Q: What does DFT-PBEsol give for ordered Mg0.8Zn0.2O in #87 (+1% biaxial strain in the (100) plane) (remark: without LO-TO splitting)?
A: The ω_max(Γ) is 521 cm^-1.

Task: estimate the PET-OMAD-S (machine-learned potential) result for Ta6PtAg in Pm-3.
Answer: atomic volume 17.1 Å3/atom